At the r²SCAN level, an O atom (bonded to 2 In, 1 Ga and 1 Zn; 2.67 Å from the defect) at an O vacancy holding one H (charge -1; as H on metal; the missing O was bonded to 2 Ga and 1 Zn; nearest metals Zn at 1.7 Å, Ga at 1.8 Å, Ga at 2.6 Å, Zn at 2.9 Å and In at 3.2 Å) in amorphous In-Ga-Zn oxide (In:Ga:Zn = 2:1:2) (remark: such values missed their lab check; a learned potential made the glass; it may ionize in a larger cell; metals trap two of the electrons, and in HSE06 such forms are almost never as stable as charge +1; includes a lasting rearrangement of the glass) shows a quadrupole coupling C_Q of ¹⁷O of 2.53 MHz and a field-gradient asymmetry η of 0.85.